DFT results

Task: estimate the r²SCAN result for hexagonal CHfMoNb (space group P-6m2).
Answer: average DOS within approximately ±0.2 eV of the Fermi level 0.739 states/eV per atom

Task: estimate the LDA result for TiSe2 (space group I41/amd) (remark: doubtful).
Answer: average DOS within approximately ±0.2 eV of the Fermi level 0.396 states/eV per atom

Task: estimate the PBEsol result for TiTaAl2 (space group P4/mmm).
Answer: average DOS within approximately ±0.2 eV of the Fermi level 0.675 states/eV per atom, Hill shear modulus 70.49 GPa, Hill Young's modulus EH 181.5 GPa, single-crystal elastic constant C11 288.0 GPa, single-crystal elastic constant C12 52.53 GPa and single-crystal elastic constant C13 98.18 GPa

Task: estimate the PBE result for α-Tl (at 1 GPa).
Answer: average DOS within approximately ±0.2 eV of the Fermi level 0.430 states/eV per atom and Fermi velocity averaged over the Fermi surface 11.03 10⁵ m/s

Q: What does PBE give for VMo3N4 (space group P-6m2)?
A: The average DOS within approximately ±0.2 eV of the Fermi level is 0.469 states/eV per atom.

Q: What does PBEsol give for cubic Mo2NbW (space group Fm-3m)?
A: The average DOS within approximately ±0.2 eV of the Fermi level is 0.489 states/eV per atom, the Fermi velocity averaged over the Fermi surface is 6.954 10⁵ m/s, the Hill shear modulus is 120.3 GPa, the Hill Young's modulus EH is 313.9 GPa, the single-crystal elastic constant C11 is 480.4 GPa and the single-crystal elastic constant C12 is 161.5 GPa.

Q: What does r²SCAN+SOC give for trigonal AlPtTi2 (space group P3m1)?
A: The average DOS within approximately ±0.2 eV of the Fermi level is 0.715 states/eV per atom and the Fermi velocity averaged over the Fermi surface is 2.599 10⁵ m/s.

Task: estimate the LDA result for tetragonal NaSbZn (space group P4/nmm) (-1% biaxial strain in the (001) plane).
Answer: average DOS within approximately ±0.2 eV of the Fermi level 0.072 states/eV per atom

Q: What does PBEsol give for rhombohedral Sb (space group R-3m) (at 2 GPa) (remark: doubtful)?
A: The average DOS within approximately ±0.2 eV of the Fermi level is 0.120 states/eV per atom.

Q: What does WC give for trigonal Al2MoN2Zr3 (space group P3m1)?
A: The average DOS within approximately ±0.2 eV of the Fermi level is 0.381 states/eV per atom.

Task: estimate the PBEsol result for fcc Pt.
Answer: average DOS within approximately ±0.2 eV of the Fermi level 1.764 states/eV per atom, Fermi velocity averaged over the Fermi surface 4.378 10⁵ m/s, Hill shear modulus 64.83 GPa, Hill Young's modulus EH 180.9 GPa, single-crystal elastic constant C11 358.3 GPa and single-crystal elastic constant C12 253.6 GPa
Experimentally, Pt (Fm-3m) has a shear modulus of 60.8 GPa (293 K), a Young's modulus of 168 GPa (fcc), a C11 of 347 GPa (fcc) and a C12 of 250.7 GPa (single crystal, 300 K).

Q: What does r²SCAN give for tetragonal Al5Nb3 (space group P4/mmm)?
A: The average DOS within approximately ±0.2 eV of the Fermi level is 0.438 states/eV per atom, the Hill shear modulus is 68.67 GPa, the Hill Young's modulus EH is 177.5 GPa, the single-crystal elastic constant C11 is 190.8 GPa, the single-crystal elastic constant C12 is 154.0 GPa and the single-crystal elastic constant C13 is 95.58 GPa.

Q: What does r²SCAN give for B2 YRh (space group Pm-3m) (remark: doubtful)?
A: The average DOS within approximately ±0.2 eV of the Fermi level is 0.329 states/eV per atom and the Fermi velocity averaged over the Fermi surface is 3.950 10⁵ m/s.

Task: estimate the PBEsol result for vacancy-ordered double perovskite Cl6Cs2W (space group Fm-3m).
Answer: average DOS within approximately ±0.2 eV of the Fermi level 1.357 states/eV per atom, Hill shear modulus 6.40 GPa, Hill Young's modulus EH 16.38 GPa, single-crystal elastic constant C11 18.97 GPa, single-crystal elastic constant C12 9.15 GPa and single-crystal elastic constant C44 7.63 GPa

Task: estimate the PBEsol result for tetragonal ordered W0.5Mo0.5Ge2 (space group P4/mmm).
Answer: average DOS within approximately ±0.2 eV of the Fermi level 0.263 states/eV per atom, direction-averaged ωp 2.888 eV, basal-plane Drude plasma energy ħω_p 2.545 eV, c-axis Drude plasma frequency 3.474 eV, orientation-averaged ρλ product 27.65 10⁻¹⁶ Ω m² and basal-plane ρλ 32.64 10⁻¹⁶ Ω m²

Task: estimate the r²SCAN result for trigonal AuInPd2Sn (space group P3m1).
Answer: average DOS within approximately ±0.2 eV of the Fermi level 0.378 states/eV per atom, direction-averaged ωp 6.273 eV, basal-plane Drude plasma energy ħω_p 6.816 eV, c-axis Drude plasma frequency 5.013 eV, orientation-averaged ρλ product 11.18 10⁻¹⁶ Ω m² and basal-plane ρλ 10.13 10⁻¹⁶ Ω m²

Task: estimate the LDA result for bcc Ca.
Answer: average DOS within approximately ±0.2 eV of the Fermi level 1.298 states/eV per atom, Fermi velocity averaged over the Fermi surface 2.689 10⁵ m/s, direction-averaged ωp 2.628 eV, orientation-averaged ρλ product 25.43 10⁻¹⁶ Ω m² and energy relative to fcc 10.74 meV per atom

Q: What does PBEsol give for orthorhombic C2TaW (space group Imm2)?
A: The average DOS within approximately ±0.2 eV of the Fermi level is 0.570 states/eV per atom, the Fermi velocity averaged over the Fermi surface is 3.370 10⁵ m/s, the direction-averaged ωp is 4.491 eV and the orientation-averaged ρλ product is 9.857 10⁻¹⁶ Ω m².

Q: What does PBEsol give for trigonal Cu2Pt (space group P-3m1)?
A: The average DOS within approximately ±0.2 eV of the Fermi level is 0.350 states/eV per atom, the Fermi velocity averaged over the Fermi surface is 8.415 10⁵ m/s, the direction-averaged ωp is 7.242 eV, the basal-plane Drude plasma energy ħω_p is 7.672 eV, the c-axis Drude plasma frequency is 6.295 eV and the orientation-averaged ρλ product is 8.082 10⁻¹⁶ Ω m².

Task: estimate the r²SCAN result for Ti2Ag (space group I4/mmm) (+3% biaxial strain in the (001) plane).
Answer: average DOS within approximately ±0.2 eV of the Fermi level 0.439 states/eV per atom, Fermi velocity averaged over the Fermi surface 4.273 10⁵ m/s, direction-averaged ωp 3.660 eV, basal-plane Drude plasma energy ħω_p 3.511 eV, c-axis Drude plasma frequency 3.940 eV and orientation-averaged ρλ product 17.37 10⁻¹⁶ Ω m²

Q: What does r²SCAN give for cubic Cu2GeMg (space group Fm-3m)?
A: The average DOS within approximately ±0.2 eV of the Fermi level is 0.216 states/eV per atom and the Fermi velocity averaged over the Fermi surface is 7.443 10⁵ m/s.

Task: estimate the PBEsol result for tetragonal CHfN2Zr2 (space group I4/mmm).
Answer: average DOS within approximately ±0.2 eV of the Fermi level 0.255 states/eV per atom, Hill shear modulus 184.3 GPa, Hill Young's modulus EH 448.8 GPa, single-crystal elastic constant C11 504.6 GPa, single-crystal elastic constant C12 185.4 GPa and single-crystal elastic constant C13 109.0 GPa

Task: estimate the PBE result for Ba2N (space group R-3m) (at 1 GPa).
Answer: average DOS within approximately ±0.2 eV of the Fermi level 0.640 states/eV per atom and Fermi velocity averaged over the Fermi surface 2.812 10⁵ m/s

Task: estimate the PBEsol result for 4H-Ag (space group P63/mmc) (started as P63/mmc).
Answer: average DOS within approximately ±0.2 eV of the Fermi level 0.273 states/eV per atom, Hill shear modulus 34.30 GPa, Hill Young's modulus EH 93.78 GPa, Poisson's ratio (Hill) 0.367, longitudinal acoustic velocity (polycrystalline average) 3.899 km/s and polycrystalline shear wave velocity 1.786 km/s
Measurements on Ag (Fm-3m) find a shear modulus of 27 GPa (approximate), a Young's modulus of 79 GPa (polycrystal, 291 K, worked, static or longitudinal vibrations), a longitudinal speed of sound of 3.6 km/s (isotropic) and a transverse speed of sound of 1610 m/s (298 K). Measurements on Ag (fcc, Fm-3m) find a Poisson's ratio of 0.367.